Calculated properties

aqueous HF + HCl etch step that breaks the Si-N bond of the SiCN model cluster Si(CH3)3-NHSiH3, 3 further explicit waters, etchant at 1 mol/L, its parts already together, direct path with no adduct by r²SCAN-D4/SMD//B3LYP-D4 (remark: this method missed its lab check; the change with temperature is unreliable; ωB97M-V's Si-N barriers are far below those from measured etch rates) => log₁₀(k_TST/s⁻¹) per bond (80 °C, [preassociated etchant] = 1 M) 7.0
α-cristobalite SiO2(101) slab bearing 4.9 single silanols (≡Si-OH) per square nanometer of surface, band of the N-H stretch of NH bonded to N and Ru (one mode per cell) at the reacting site after the step O-Ru(EtCp)* + N2H4 → O-Ru(NHNH2)* + EtCpH (earlier: Ru(EtCp)(dmpd) binds at O-H and loses dmpd as Hdmpd; dmpd = 2,4-dimethylpentadienyl), 1.6 nm² cell by rev-vdW-DF2 (remark: the product may have lower forms) => average length of the bonds undergoing the stretching vibration 1.032 Å
α-Al2O3 in R-3c, Rh on Al's site, charge +2, spin 1, about C1 symmetry, nucleus: O with 3 Al at 1.91 to 2.08 Å and 1 Rh at 1.94 Å, 1.94 Å from the atom with the most spin by r²SCAN on HSE06 geometries (remark: in a test radical the isotropic part was over 25% off the all-electron value) => isotropic part of the ¹⁷O hyperfine tensor -4.68 MHz, A_dip(¹⁷O) (A∥ = A_iso + 2A_dip) -4.22 MHz
gaseous Ti(CF3)4⁺, doublet, in loosely held pieces, cation of: tetrakis(trifluoromethyl)titanium by ωB97X-D3(BJ) (remark: DFT may falsely share the charge between the ion's pieces) => zero point energy (ZPE) 1.506 eV
amorphous InGaZnO4, O atom (bonded to 2 In and 1 Ga; 2.58 Å from the defect) at interstitial H (charge +1; as a hydroxyl; nearest metals In at 2.5 Å, Zn at 2.5 Å, Zn at 2.5 Å, Ga at 2.8 Å and Zn at 3.1 Å) by HSE06 on r²SCAN geometries (remark: such values missed their lab check; a learned potential made the glass) => ¹⁷O quadrupole coupling constant (C_Q) 3.71 MHz
w-aluminum nitride, Sc(Al)–Ti(Al), charge -1, spin 1, about Cs symmetry, nucleus: Al with 4 N at 1.84 to 1.90 Å, 3.18 Å from the atom with the most spin, mean of 2 alike by DD-PBE0 on HSE06 geometries (remark: the isotropic part lacks core polarization) => a_iso(²⁷Al) 10.2 MHz, ²⁷Al anisotropic hyperfine constant b (A∥ = a + 2b) 0.77 MHz
cubic boron nitride, Be(B)–V(B), in its lowest form at each charge by DFT-HSE06 (remark: the pair may not be bound; not checked against measurements) => formation enthalpy change ΔHf of the defect (q = -1, EF = E_VBM) at -1.5% hydrostatic volumetric strain 150 meV, formation enthalpy change ΔHf of the defect (q = -1, EF = E_VBM) at +1.5% hydrostatic volumetric strain -161 meV, E_f(ε) − E_f(0) for charge state q = -1 with EF at the VBM, biaxial strain ε = -2% in the (001) plane, most favorable orientation 104 meV, E_f(ε) − E_f(0) for charge state q = -1 with EF at the VBM, biaxial strain ε = +2% in the (001) plane, most favorable orientation -592 meV, change in defect formation energy at -1% strain under uniaxial stress along [110] for charge state -1, most favorable orientation, Fermi level at the VBM -8 meV, change in defect formation energy at +1% strain under uniaxial stress along [110] for charge state -1, most favorable orientation, Fermi level at the VBM -144 meV
CH3CH(CH3)O on Si/Ti-terminated Ti5Si3(0001) by RPBE//rev-vdW-DF2 (remark: the same calculation in rev-vdW-DF2 missed its lab check; the program warned about an electronic state) => ΔE_form with CH4, H2O and H2 gases as the energy reference 0.94 eV
WSSe/WSSe bilayer (AbA BcB, bottom layer Se-W-S, top layer S-W-Se, both read upward), under a vertical pressure of 1 GPa, sites lettered from the bottom, anions in capitals by r²SCAN+rVV10 (remark: not checked against measurements) => sheet density of electrons donated by the lower layer to the upper layer 2.65 ×10¹² cm⁻²
initially clean Mo(100) surface with F at a coverage of 2.5 × 10¹⁴ cm⁻², recoil ejection of F from the surface, kick along the outward normal to the F atom, which has 2 F-Mo bonds to the surface and is outermost, 0.79 nm² cell at 0 K, one trajectory after a recoil of 5.9 eV by r²SCAN molecular dynamics (remark: the fragment may still share charge with the slab where its flight was stopped) => PE gain (t = 7.17 fs) 1.01 eV, PE gain (t = 15.37 fs) 2.37 eV, PE gain (t = 23.37 fs) 3.26 eV, PE gain (t = 34.65 fs) 3.99 eV, PE gain (t = 47.72 fs) 4.36 eV
(10-10) surface of β-Si3N4 bearing 4.5 NH2 and 4.5 NH per square nanometer, band of the free N-H stretch of hydrogen-bonded NH2 bonded to Hf and Si (one mode per cell) at the reacting site after the step N-H* + Hf(NMe2)4 → N-Hf(NMe2)3* + HNMe2, 1.3 nm² cell by DFT-PBEsol (remark: not checked against measurements; the product may have lower forms) => infrared band strength per cell for out-of-plane polarisation 0.4 km/mol
2H-WSe2 in P63/mmc, P on Se's site next to a vacancy of W, 2H polytype, at the measured lattice, charge -1, Cs symmetry by DFT-PBEsol (remark: the ground state's spin is unsure) => d(P–Se) at the defect 2.321 Å
4H-SiC in P63mc, N on C's site next to interstitial N, on the hexagonal site of C, net spin 1 μB at charge +1 and 0 μB at charge 0, in a metastable form at charge +1 by DFT-HSE06 (remark: such energies were too low in their lab check) => Eem for electron capture at q = +1 (vertical, if radiative) 2.32 eV, vertical optical ionization energy, hole to the valence band, initial charge state +1 0.83 eV
otherwise bare InP(110), reaction C2H5* + H* → C2H6(g) (recombinative desorption) at two bonded surface atoms (In-C2H5 and P-H), 1.47 nm² cell by rev-vdW-DF2//r²SCAN+rVV10 (remark: r2SCAN+rVV10 missed its lab check on barriers; a higher saddle may lie on the way) => forward reaction barrier, Ea,fwd 1.64 eV, energy barrier of the reverse surface reaction, from adsorbed products 2.05 eV
pristine AlAs(110), reaction NH3(g) → NH2* + H* (dissociative adsorption; NH2 goes to the Al atom and H to the As atom) at two bonded surface atoms (bare Al and bare As), 1.36 nm² cell by RPBE//r²SCAN+rVV10 (remark: not checked against measurements) => E_ads before reaction (negative = bound) -1.16 eV, reaction energy ΔE (separated reactants → product) 0.16 eV
Sc_Al near the a-Al2O3/a-InGa3Zn2O8 interface, 0.1 Å into the amorphous InGa3Zn2O8 from interface 1, at a site bonded to 5 O, Fermi level at the VBM of amorphous InGa3Zn2O8, against hcp Sc and fcc Al by DFT-HSE06 (remark: one site in one model; a hybrid's energy for a metal is a doubtful reference; not checked against measurements) => ΔEf, charge state 0 -0.53 eV
NbAl3 in I4/mmm, Y on Nb's site, rich limits set by the pure elements or spontaneous vacancies, ignoring other compounds by PBEsol on r²SCAN geometries (remark: not checked against measurements) => Y impurity formation energy in the Nb-rich limit, referenced to bulk Y 1.12 eV, Y impurity formation energy in the Al-rich limit, referenced to bulk Y -0.58 eV
gas-phase ligand-exchange reaction MoH2(O)Cl2 + BH3 → MoH3(O)Cl + BH2Cl by collision-limit rate theory on PW6B95-D3(BJ)//ωB97X-D3(BJ) (remark: not checked against measurements; no saddle was found, and the real rate may be far lower; the pair may lose H2 instead) => upper-bound log₁₀[k∞(100 °C)/(cm³ molec⁻¹ s⁻¹)] -9.2, upper-bound log₁₀[k∞(200 °C)/(cm³ molec⁻¹ s⁻¹)] -9.2, upper-bound log₁₀[k∞(300 °C)/(cm³ molec⁻¹ s⁻¹)] -9.1, upper-bound log₁₀[k∞(400 °C)/(cm³ molec⁻¹ s⁻¹)] -9.1
bare Ir(111), reaction Ru(EtCp)2 → C14H17Ru* + H* (dissociative adsorption), 1.02 nm² cell by r²SCAN+rVV10 (remark: this method missed its lab check on barriers; a lower path may exist; other bonds change too) => Ea (relative to the adsorbed state) 0.76 eV
Al/Mo co-substituted rutile TiO2 (2 Al and 1 Mo per 16 f.u., each replacing one Ti), lowest arrangement found, stress-free, space group Cm, the ideal rutile cell's axes a ≤ b by DFT-PBEsol (remark: not checked against measurements; functionals disagree on whether it's polar; undoped rutile TiO2 comes out much too soft; includes local shifts around the defects) => avg. Ti polar shift ∥ a 0.007 Å, mean Ti polar displacement ⟨ub⟩ 0.007 Å, mean Ti polar displacement along the c axis 0.028 Å
GaN in P63mc, recoiling Ga atom, wurtzite structure, bonded to 4 N, 192-atom cell at 0 K, kicked about 3° off the line of one of its bonds, towards that neighbour, 3° from pointing at a bonded neighbour, 108° from the c axis, on a line that passes 0.1 Å from the N atom 1.9 Å ahead by r²SCAN molecular dynamics (remark: not checked against measurements; from the kinematics of one head-on collision with a free atom) => kinematic threshold energy Eth of incident H ions for any lasting lattice damage 463 eV, kinematic threshold energy Eth of incident He ions for any lasting lattice damage 127 eV, kinematic threshold energy Eth of incident B ions for any lasting lattice damage 55.9 eV, kinematic threshold energy Eth of incident F ions for any lasting lattice damage 38.6 eV, kinematic threshold energy Eth of incident Ar ions for any lasting lattice damage 28.1 eV, kinematic threshold energy Eth of incident As ions for any lasting lattice damage 26.0 eV
the reaction ZrCpCl2* → ZrCpCl* + Cl* on Al-terminated D023-ZrAl3(110) by harmonic transition-state theory on optB88-vdW//rev-vdW-DF2 (remark: the same calculation in rev-vdW-DF2 missed its lab check on barriers) => log10 of the forward rate coefficient in s⁻¹ at 200 °C 8.7, log10 of the forward rate coefficient in s⁻¹ at 300 °C 9.4, log10 of the forward rate coefficient in s⁻¹ at 400 °C 9.9, lg(k_rev/s⁻¹) at 300 °C, site-normalised, unit coverages 7.6
OH-covered wurtzite ZnO(0001) with 5.6 bridging OH groups per nm², reaction O-Sn(NMe2)3* + H2O → O-Sn(NMe2)2(OH)* + HNMe2 (co-reactant's ligand exchange; following O-H* + Sn(NMe2)4 → O-Sn(NMe2)3* + HNMe2; the grafted Sn is bonded to one O and one OH of the surface), 1.08 nm² cell by rev-vdW-DF2//r²SCAN+rVV10 (remark: r2SCAN+rVV10 missed its lab check on barriers; a higher saddle may lie on the way; the barrier may be largely the molecule's release from another site; the polar slab has an unscreened field) => Ea (relative to the adsorbed state) 1.23 eV, transition-state energy relative to the separated reactants 0.07 eV, energy barrier of the reverse surface reaction, from adsorbed products 1.07 eV
W in Im-3m, C-O pair (interstitial C and interstitial O), 108-site supercell, 2.51 Å apart, sharing 2 host neighbours, C beside 6 W, O beside 4 W by RPBE on rescaled r²SCAN geometries (remark: not checked against measurements; the interaction reaches far, so further shells and periodic images may matter) => binding energy of the complex (positive if association is favoured) 0.537 eV
atomic H adsorbed on Si-terminated PtSi(011) (axes b < a < c) precovered with 10.1 F per nm², 1.58 nm² cell by rev-vdW-DF2 (remark: the surface itself rearranges; the layer rearranges into a lower form than its reference; the layer has a lower arrangement that the search missed; may include a further rebuilding of the surface) => net Bader charge of the adsorbate 0.02 e, ΔWF on adsorption -0.02 eV, highest harmonic vibrational frequency of the adsorbate 2134 1/cm
amorphous mixed oxide of indium, gallium and zinc in the atomic proportions 5:1:6, Zn atom (bonded to 5 O; 3.57 Å from the defect) at interstitial H (charge -1; as H on metal; nearest metals Zn at 1.6 Å, Zn at 1.7 Å, In at 3.1 Å, In at 3.4 Å and Zn at 3.4 Å) by LAK on r²SCAN geometries (remark: such values missed their lab check; a learned potential made the glass; usually not the lowest form at this charge; includes a lasting rearrangement of the glass) => C_Q(⁶⁷Zn) -24.3 MHz
polar Pca2₁ phase of Hf0.5Zr0.5O2 doped with N on 3.12% of anion sites and compensated by vacancies on 1.56% of O sites, (111) film at +2% biaxial strain, one quasi-random Hf16Zr16O61N2 cell by DFT (LDA) (remark: not checked against measurements) => a-axis length 5.246 Å, lattice constant b 5.041 Å, lattice constant c 5.060 Å
rutile tin dioxide, point defect Tc(Sn), charge +2, spin 1/2, about D2h symmetry, nucleus: O with 1 Tc at 1.89 Å and 2 Sn at 2.21 Å, 1.89 Å from the atom with the most spin, mean of 2 alike by DFT-HSE06 => isotropic part of the ¹⁷O hyperfine tensor 2.08 MHz, A_dip(¹⁷O) (A∥ = A_iso + 2A_dip) 2.54 MHz, electric quadrupole interaction constant eQV_zz/h of O-17 2.80 MHz, EFG asymmetry parameter η 0.64, spin-up minus spin-down electron count in the atom's Voronoi cell -0.022 electrons, l = 0 projected spin population in the atom's PAW sphere -0.001 electrons
hexagonal lanthanum oxide in No. 164, point defect Cr(La), net spin 3 μB at charge 0 and 4 μB at charge -1 by DD-r²SCAN (remark: one vibration describes it poorly; such barriers missed their lab check, and real ones can be far lower) => non-radiative electron-capture barrier by Marcus theory, starting from charge state 0 0.06 eV
Co(Me-amd)2 adsorbed on Co/Si-terminated CoSi(100) precovered with 2.6 N(CH3)2 per nm², 1.56 nm² cell, Me-amd: N,N'-dimethylacetamidinate by rev-vdW-DF2 => net Bader charge of the adsorbate -1.00 e, ΔWF on adsorption -0.58 eV, highest harmonic vibrational frequency of the adsorbate 3089 1/cm
the aqueous oxidation of the Ge-Si bond of Ge(SiH3)(OH)F-SiH3 (a cluster model of SiGe) by HO2⁻, 3 further explicit waters, etchant at 1 mol/L, multistep oxidation by ωB97M-V/SMD//B3LYP-D4 (remark: this method missed its lab check; ωB97M-V's barriers for Ge and SiGe are far above those from measured etch rates) => gas-phase electronic term ΔE‡_gas of the Gibbs energy of activation at 25 °C 66.6 kJ/mol, continuum solvation contribution to the Gibbs energy of activation at 25 °C -7.0 kJ/mol, zero-point energy contribution to the Gibbs free energy of activation at 25 °C -6.0 kJ/mol, thermal enthalpy contribution to ΔG‡ at 25 °C 0.1 kJ/mol, entropy term (-TΔS) of the free energy barrier at 25 °C 0.6 kJ/mol
amorphous In-Ga-Zn oxide (In:Ga:Zn = 3:2:1), O atom (bonded to 3 In and 1 Zn; 3.35 Å from the defect) at interstitial H (charge -1; as H on metal; nearest metals Zn at 1.6 Å, In at 1.9 Å, In at 2.8 Å, Ga at 3.1 Å and In at 3.4 Å) by DFT-r2SCAN (remark: not checked against measurements; a learned potential made the glass; usually not the lowest form at this charge; includes a lasting rearrangement of the glass; without the cell's charged background, about 0.2 eV higher per unit of positive charge; with the core hole its sign may differ) => initial-state O 1s binding energy relative to the average for oxygen in the defect-free film -0.29 eV, initial-state ΔBE(O 1s) vs. the same atom without the defect -0.07 eV